DFT results

Task: estimate the DFT-r2SCAN result for interstitial Mg in tetragonal PbTiO3 in P4mm (remark: a lower state may be missing).
Answer: number of unpaired electrons (q = +2) 0.0 and number of unpaired electrons (q = +1) 1

Q: What does DFT-r2SCAN give for Ir incorporated on the Si sublattice in beta-Si3N4 in P63/m (remark: the spin is unsure)?
A: The number of unpaired electrons (q = +2) is 1, the number of unpaired electrons (q = +1) is 0.0, the number of unpaired electrons (q = 0) is 1, the number of unpaired electrons (q = -3) is 2, the number of unpaired electrons (q = -4) is 1 and the number of unpaired electrons (q = -5) is 0.0.

Q: What does DFT-r2SCAN give for interstitial Li in HfZrO4 in P-1 (an ordered alloy) (remark: a lower state may be missing)?
A: The number of unpaired electrons (q = +1) is 0.0 and the number of unpaired electrons (q = 0) is 1.

Q: What does DFT-r2SCAN give for Pd in an interstitial position in A-La2O3 (remark: the spin is unsure; a lower state may be missing)?
A: The number of unpaired electrons (q = +4) is 0.0, the number of unpaired electrons (q = +3) is 1, the number of unpaired electrons (q = +2) is 0.0, the number of unpaired electrons (q = +1) is 1, the number of unpaired electrons (q = 0) is 0.0 and the local magnetic moment on the Pd atom in charge state +3, within its PAW sphere is 0.47 Bohr magnetons.

Task: estimate the DFT-r2SCAN result for N incorporated on the O sublattice in rutile GeO2.
Answer: number of unpaired electrons (q = 0) 1, number of unpaired electrons (q = -1) 0.0 and local magnetic moment on the N atom in charge state 0, within its PAW sphere 0.61 Bohr magnetons

Task: estimate the DFT-r2SCAN result for Ir on Al's site in InAl7N8 in Cm (an ordered alloy, on the 4b site with 4 N neighbours at a mean 1.90 Å) (remark: the spin is unsure).
Answer: number of unpaired electrons (q = +2) 0.0, number of unpaired electrons (q = +1) 1, number of unpaired electrons (q = 0) 2, local magnetic moment on the Ir atom in charge state +1, within its PAW sphere 0.55 Bohr magnetons and local magnetic moment on the Ir atom in charge state 0, within its PAW sphere 1.19 Bohr magnetons

Task: estimate the r²SCAN+rVV10 result for interstitial C in 1T-HfS2 in P-3m1 (remark: the spin is unsure; a lower state may be missing).
Answer: number of unpaired electrons (q = +4) 0.0, number of unpaired electrons (q = +2) 0.0, number of unpaired electrons (q = +1) 1, number of unpaired electrons (q = -1) 1, number of unpaired electrons (q = -2) 0.0 and local magnetic moment on the C atom in charge state +1, within its PAW sphere 0.19 Bohr magnetons

Q: What does DFT-r2SCAN give for Ru incorporated on the Ti sublattice in cubic SrTiO3 (remark: the spin is unsure)?
A: The number of unpaired electrons (q = -2) is 0.0, the local magnetic moment on the Ru atom in charge state +3, within its PAW sphere is 0.69 Bohr magnetons, the local magnetic moment on the Ru atom in charge state +2, within its PAW sphere is 1.32 Bohr magnetons, the local magnetic moment on the Ru atom in charge state +1, within its PAW sphere is 1.97 Bohr magnetons, the local magnetic moment on the Ru atom in charge state 0, within its PAW sphere is 1.44 Bohr magnetons and the local magnetic moment on the Ru atom in charge state -1, within its PAW sphere is 0.80 Bohr magnetons.

Task: estimate the DFT-r2SCAN result for Co incorporated on the Cd sublattice in zinc-blende CdS in F-43m.
Answer: number of unpaired electrons (q = +1) 4, number of unpaired electrons (q = 0) 3, local magnetic moment on the Co atom in charge state +1, within its PAW sphere 2.65 Bohr magnetons and local magnetic moment on the Co atom in charge state 0, within its PAW sphere 2.48 Bohr magnetons

Q: What does DFT-r2SCAN give for Ni on Si's site in diamond cubic Si in Fd-3m?
A: The number of unpaired electrons (q = 0) is 0.0, the number of unpaired electrons (q = -1) is 1 and the local magnetic moment on the Ni atom in charge state -1, within its PAW sphere is 0.35 Bohr magnetons.

Task: estimate the DFT-r2SCAN result for W in an interstitial position in AlN (remark: the spin is unsure; a lower state may be missing; the guest may have taken a host atom's site).
Answer: number of unpaired electrons (q = +5) 1, number of unpaired electrons (q = +4) 2, local magnetic moment on the W atom in charge state +5, within its PAW sphere 0.79 Bohr magnetons and local magnetic moment on the W atom in charge state +4, within its PAW sphere 1.41 Bohr magnetons

Task: estimate the DFT-r2SCAN result for Ti in an interstitial position in B-Ta2O5 in C2/c (remark: the spin is unsure; a lower state may be missing).
Answer: number of unpaired electrons (q = +4) 0.0, number of unpaired electrons (q = +3) 1 and local magnetic moment on the Ti atom in charge state +3, within its PAW sphere 0.63 Bohr magnetons

Q: What does DFT-r2SCAN give for La incorporated on the Ta sublattice in LiNbO3-type LiTaO3?
A: The number of unpaired electrons (q = +4) is 0.0, the number of unpaired electrons (q = +2) is 0.0, the number of unpaired electrons (q = -1) is 1 and the number of unpaired electrons (q = -2) is 0.0.

Task: estimate the DFT-r2SCAN result for Al in an interstitial position in MgO (remark: the spin is unsure; a lower state may be missing).
Answer: number of unpaired electrons (q = +3) 0.0, number of unpaired electrons (q = +2) 1, number of unpaired electrons (q = +1) 0.0 and local magnetic moment on the Al atom in charge state +2, within its PAW sphere 0.20 Bohr magnetons

Q: What does DFT-r2SCAN give for Ga incorporated on the Nb sublattice in trigonal LiNbO3?
A: The number of unpaired electrons (q = +4) is 0.0, the number of unpaired electrons (q = +3) is 1, the number of unpaired electrons (q = +2) is 0.0, the number of unpaired electrons (q = -2) is 0.0 and the local magnetic moment on the Ga atom in charge state +3, within its PAW sphere is 0.00 Bohr magnetons.

Task: estimate the DFT-r2SCAN result for Al incorporated on the Si sublattice in orthorhombic Si2CN4 in Aea2.
Answer: number of unpaired electrons (q = 0) 1 and number of unpaired electrons (q = -1) 0.0

Q: What does DFT-r2SCAN give for interstitial Fe in monoclinic HfO2 in P21/c (remark: a lower state may be missing)?
A: The number of unpaired electrons (q = +4) is 4, the number of unpaired electrons (q = +3) is 3, the number of unpaired electrons (q = 0) is 2, the number of unpaired electrons (q = -1) is 1, the number of unpaired electrons (q = -2) is 0.0 and the local magnetic moment on the Fe atom in charge state +4, within its PAW sphere is 3.12 Bohr magnetons.

Task: estimate the DFT-r2SCAN result for Si on O's site in rutile TiO2 in P42/mnm.
Answer: number of unpaired electrons (q = +6) 0.0 and number of unpaired electrons (q = +3) 1

Q: What does r²SCAN+rVV10 give for Mg in an interstitial position in 2H-WSe2 (remark: a lower state may be missing)?
A: The number of unpaired electrons (q = +2) is 0.0, the number of unpaired electrons (q = +1) is 1, the number of unpaired electrons (q = 0) is 0.0 and the local magnetic moment on the Mg atom in charge state +1, within its PAW sphere is 0.05 Bohr magnetons.

Task: estimate the r²SCAN+rVV10 result for Si in an interstitial position in cristobalite-like GeSe2 in I-42d (remark: the spin is unsure; a lower state may be missing).
Answer: number of unpaired electrons (q = +2) 0.0, number of unpaired electrons (q = +1) 1, number of unpaired electrons (q = 0) 0.0, number of unpaired electrons (q = -1) 1, number of unpaired electrons (q = -2) 0.0 and local magnetic moment on the Si atom in charge state +1, within its PAW sphere 0.02 Bohr magnetons

Q: What does DFT-r2SCAN give for Ce incorporated on the In sublattice in rhombohedral ZnInGaO4 in R3m?
A: The number of unpaired electrons (q = +1) is 0.0 and the number of unpaired electrons (q = 0) is 1.

Q: What does DFT-r2SCAN give for O on N's site in YAl3N4 in Cm (an ordered alloy, on the 2a site with 2 Al + 2 Y neighbours at a mean 1.99 Å)?
A: The number of unpaired electrons (q = 0) is 1.

Q: What does DFT-r2SCAN give for W on Si's site in zinc-blende GeSi in F-43m (remark: the spin is unsure)?
A: The number of unpaired electrons (q = 0) is 2 and the local magnetic moment on the W atom in charge state 0, within its PAW sphere is 1.66 Bohr magnetons.

Task: estimate the DFT-r2SCAN result for Ru incorporated on the Sn sublattice in rutile SnO2 (remark: the spin is unsure).
Answer: number of unpaired electrons (q = +1) 3, number of unpaired electrons (q = 0) 2, local magnetic moment on the Ru atom in charge state +1, within its PAW sphere 2.13 Bohr magnetons and local magnetic moment on the Ru atom in charge state 0, within its PAW sphere 1.55 Bohr magnetons